Formula & Symmetry & Method & Enthalpy of formation [eV atom⁻¹] \\
\hline
Sn$_{2}$TiSSe$_{5}$ & P3m1 & rVV10 & -0.58 \\